First-principles data

| Formula | Space group | Case | Functional | Result |
|---|---|---|---|---|
| LaNi2Ir3 | P6/mmm | (0001) surface, no spin | r2SCAN | work function 3.1 eV |
| Ca3C24F2 | P6/mmm | - | r²SCAN+rVV10 | energy of formation -0.4 eV/atom |
| ordered Ni4Zn3Sn0.5Ge0.5 | C2/m | - | r2SCAN | volume 12 Å³/atom |
| Cd4Al6O13 | I-43m | - | r2SCAN | volume 14 Å³/atom |